DFT results

crystal & symmetry & method & result \\
\hline
CuSiTa & Pnma, #62 & DFT (r2SCAN) & principal component of the electric field gradient at the tantalum site 7.32 ×10²¹ V/m²; asymmetry parameter η of the Ta EFG tensor 0.51; magnitude of the Ta quadrupole coupling constant 561 MHz; position of the highest-frequency peak in the tantalum NQR spectrum 117 MHz; principal component of the electric field gradient at the copper site 1.00 ×10²¹ V/m²; asymmetry parameter η of the Cu EFG tensor 0.67 \\
BaCa2Ag2In2 & R-3m & DFT (r2SCAN) & width of the energy range where the principal components of Re ε differ in sign 0.00 eV; average interband ε₂ between 800 and 2500 nm 21 \\
Ga5IrU & P4/mmm, #123 & DFT (r2SCAN) & imaginary part of the dielectric constant due to interband transitions at 0.5 eV 41; imaginary part of the dielectric constant due to interband transitions at 0.75 eV 41; imaginary part of the dielectric constant due to interband transitions at 1 eV 40; imaginary part of the dielectric constant due to interband transitions at 1.25 eV 40; imaginary part of the dielectric constant due to interband transitions at 1.5 eV 28; imaginary part of the dielectric constant due to interband transitions at 2 eV 23 \\
Mn3FeRh2As3 & Amm2 & DFT (r2SCAN) & Fe–As nearest-neighbor distance 2.36 angstrom; Rh–As nearest-neighbor distance 2.44 angstrom; Mn–As nearest-neighbor distance 2.61 angstrom \\
Ce2Ru2Y & C2/c, #15 & DFT (r2SCAN) & CIE 1976 lightness 78; a* value 0.00; CIELAB b* 0.00; C* (CIELAB color) 0.00 \\
C12H23PSe & P-1 & r2SCAN+rVV10 & theoretical smallest direct gap 4.37 eV \\
HfNb5 & Cmmm, #65 & DFT (r2SCAN) & real permittivity ε′ at 633 nm -5.1; imaginary part of the dielectric function at 633 nm 14 \\
Br9Cs3PbSr2 & P-3m1, #164 & r2SCAN+rVV10 & volume per atom 41.2 A^3/atom \\
C3H7N9O & P21/c, #14 & r2SCAN+rVV10 & per-atom electron population of the occupied N(2p) states 3.5; centroid of the occupied N 2p PDOS (E_VBM = 0) -4.96 eV \\
Ga2MgTe4 & R-3m, #166 & r2SCAN+rVV10 & average Bader volume per Mg atom 6.3 Å^3; average Bader volume per Ga atom 18.6 Å^3; average Bader volume per Te atom 42.9 Å^3 \\
BiMg2O4 & C2/m, #12 & DFT (r2SCAN) & magnitude of the Mg quadrupole coupling constant 6.19 MHz; position of the highest-frequency peak in the magnesium NQR spectrum 1.81 MHz \\
CHf2Zn2 & R-3m, #166 & DFT (r2SCAN) & average Bader volume per Hf atom 14.4 Å^3; average Bader volume per Zn atom 19.3 Å^3; average Bader volume per C atom 13.1 Å^3 \\
CaSiO3 (calcium metasilicate) & C2/m, #12 & DFT (r2SCAN) & average Bader volume per Ca atom 12.0 Å^3; average Bader volume per Si atom 2.8 Å^3; average Bader volume per O atom 15.3 Å^3 \\
MgRh6Zn5 & Immm, #71 & DFT (r2SCAN) & reflectance at a wavelength of 450 nm 50 %; reflectance at a wavelength of 550 nm 45 %; reflectance at a wavelength of 633 nm 45 %; reflectance at a wavelength of 650 nm 48 % \\
AlInMgO4 & P4122, #91 & r2SCAN shifted to the HSE06 gap & direct absorption onset at α = 1 μm⁻¹ 4.95 eV; theoretical absorption onset energy minus bandgap 0.41 eV; direct absorption onset at α = 10 μm⁻¹ 5.56 eV; direct optical absorption coefficient α at λ = 589 nm 0.00 per μm; theoretical maximum power conversion efficiency of a 0.5 μm thick solar cell from direct absorption 0.0 % \\
Ag3F4Li & Pmn21, #31 & r2SCAN shifted to the HSE06 gap & refractive index at 589 nm for light polarized along a 1.85; RI at 589 nm (along b) 1.76; nc(589 nm) 1.83 \\